DFT results

ilmenite-type ZnGeO3 (R-3), Sc substituting for Zn, 1 in 8; HSE06 (remark: doubtful: it includes the strain energy of another functional's geometry); energy of substitution -2.87 eV
Cu2HgSnS4 (I-42m), Pb substituting for Cu, 1 in 8; PET-OMat-S (machine-learned potential); energy of substitution 0.84 eV
tetragonal NiPdGe (P4/nmm), Sn_Ge, 1 out of 8; HSE06; energy of substitution 0.55 eV
tetragonal TiHf3N4 (P4/mmm), C_N (next to 2 Hf and 4 Ti), 1 out of 16; LDA (remark: doubtful: it includes the strain energy of another functional's geometry); energy of substitution 2.33 eV
monoclinic lithium monophosphide (P21/c), Sn_P (4-fold site), 1 out of 32; PBEsol (remark: doubtful); energy of substitution 1.29 eV
orthorhombic Pt2YSi (Pnma), Ge_Si, 1 out of 8; PET-OMat-S (machine-learned potential); energy of substitution 0.56 eV
tetragonal Al4Co3Fe (P4/mmm), Ir_Co (site 2 of 2), 1 out of 12; PBEsol; energy of substitution -0.58 eV
paratellurite (tellurium dioxide), Co_Te, 1 out of 8; HSE06 (remark: doubtful: it includes the strain energy of another functional's geometry); energy of substitution 1.74 eV
tetragonal Ni2FeS4 (I41/amd), Ge_Ni, 1 out of 8; AM05 (remark: doubtful: it includes the strain energy of another functional's geometry); energy of substitution 0.86 eV
cubic IrTaGe (F-43m), Ru_Ir, 1 out of 8; HSE06 (remark: doubtful: it includes the strain energy of another functional's geometry); energy of substitution 1.63 eV
rhombohedral SnIn2SrO6 (R3), Ba_Sr, 1 out of 4; HSE06 (remark: doubtful: it includes the strain energy of another functional's geometry); energy of substitution 0.56 eV
Sc3SnO (C2/m), Mn substituting for Sn, 1 in 6; WC (remark: doubtful: it includes the strain energy of another functional's geometry); energy of substitution 1.28 eV
monoclinic Tl5Nb2S4Br9 (C2/m), In_Tl (6-fold site), 1 out of 10; HSE06; energy of substitution 0.49 eV
B20 NiSi (P213), Sn substituting for Si, 1 in 16; SG4; energy of substitution 1.53 eV
Cr3Si-type PtTi3, Ni_Pt, 1 out of 8; PET-OMat-S (machine-learned potential); energy of substitution 1.94 eV
rhombohedral AuPdPt2Ba6 (R3), Mn_Pt (site 1 of 2), 1 out of 6; WC (remark: doubtful: it includes the strain energy of another functional's geometry); energy of substitution 3.69 eV
orthorhombic Ti3Si (Cmcm), Al_Si, 1 out of 8; PBEsol; energy of substitution 1.03 eV
rhombohedral NiFe3Mn3 (R3m), Ru_Fe (next to 6 Fe, 5 Mn and 3 Ni), 1 out of 12; PBEsol (remark: doubtful); energy of substitution 0.18 eV
orthorhombic NbCuK2S4 (Fddd), Pb_Cu, 1 out of 4; PBEsol; energy of substitution 1.98 eV
β1-AlCu3 (Fm-3m), Cr_Cu (next to 4 Al and 4 Cu), 1 out of 24; r2SCAN; energy of substitution 0.85 eV
orthorhombic La5Si3O (Fmmm), N_O, 1 out of 4; PBEsol; energy of substitution 3.05 eV
triclinic Ge7S3SeTe3 (P1), Sb_Ge (next to 1 S and 2 Se), 1 out of 14; LDA (remark: doubtful: it includes the strain energy of another functional's geometry); energy of substitution 0.35 eV
Ca2PtAuN (P4/mmm), P substituting for N, 1 in 8; PET-MAD-S 1.6 (machine-learned potential); energy of substitution 0.42 eV
tetragonal Zn2IrMg (I4/mmm), Pt_Ir, 1 out of 9; PBEsol; energy of substitution -0.95 eV
LaRhGa5 (P4/mmm), Zn substituting for Ga (12-fold site), 1 in 20; PBEsol; energy of substitution 0.41 eV
rhombohedral Al7Ag (R-3m), In_Al (site 1 of 4), 1 out of 28; PBEsol; energy of substitution 0.68 eV
monoclinic WZn2O4 (C2/c), In_Zn, 1 out of 8; PBEsol; energy of substitution 0.51 eV
tetragonal Al3AuNi4 (P4/mmm), Zn_Al (site 1 of 3), 1 out of 12; SG4; energy of substitution 0.83 eV
B11 TiAg (P4/nmm), Bi substituting for Ti, 1 in 16; r2SCAN+SOC (remark: doubtful: it includes the strain energy of another functional's geometry); energy of substitution 0.90 eV
rhombohedral FeLa2LiO6 (R-3), Bi_Fe, 1 out of 4; r2SCAN+rVV10 (remark: not the ground state); energy of substitution 2.87 eV
orthorhombic barium indate (Ima2), Zn_In (6-fold site), 1 out of 8; HSE06; energy of substitution 2.67 eV
orthorhombic TiSc2SrO6 (Pmn21), Na_Sr, 1 out of 4; SevenNet-0+D3(BJ) (machine-learned potential); energy of substitution 3.29 eV